Simulation summary

[PBE] cubic CrCsF₆KRb in F-43m, neutral Cs_Rb defect, relative to the pure elements, supercell of 40 atoms (remark: doubtful: it includes the strain energy of another functional's geometry): formation energy = 0.01 eV
[PBE] trigonal HgSe₂Te₄Zn₅ in P3m1, Sb_Te defect (site 3 of 4), doped with 8.33% antimony: calculated gap between filled and empty levels = 0.000 eV
[revTPSS] orthorhombic MoReS₂Te₂ in Imm2, As_S defect (next to 2 Mo and 1 Re), 1 of 8 replaced (remark: doubtful: it includes the strain energy of another functional's geometry): substitution energy = 1.29 eV
[PBE] cubic Al₃Ni in Pm-3m: density of states within about 0.4 eV of the Fermi level = 0.482 states/eV per atom, shear modulus (Hill average) = 36.28 GPa, Young's modulus (Hill average) = 98.20 GPa, energy of mixing from Ni and Al in the Fm-3m structure = -217.8 meV/atom, Poisson's ratio (Hill average) = 0.353, longitudinal speed of sound in a polycrystal = 6.260 km/s; vs lab value: Al3Ni (Pnma): Young's modulus = 138 GPa (single crystal, whisker, along its axis, median)
[PBEsol] monoclinic GaIn₃Se₂Te₂(100) slab in C2, 8.1 Å thick layer (remark: doubtful: the cells may differ in a second way, such as a distortion that only some of them made, so their differences needn't come from the stated change): surface energy = 0.16 J/m²
[RPBE] CoSi2, (110) film, about 11 Å thick, with Cu for the outermost Si: magnetic moment = 0.05 μB per atom
[PBE] orthorhombic Al₂InSb₃(010) slab in Imm2, 6.7 Å thick layer: electron affinity = 4.72 eV
[PBE] theta-Al2O3 in C2/m, (110) surface, 11.4 Å film: surface energy = 1.86 J/m²; vs lab value: Al2O3 (phase not stated): mean surface energy = 0.905 J/m² (face)